{"compound": "HgP2", "space_group": "Pna21", "method": "HSE06", "unit-cell parameter a [Å]": 9.858, "cell length b [Å]": 5.433, "unit-cell parameter c [Å]": 5.161}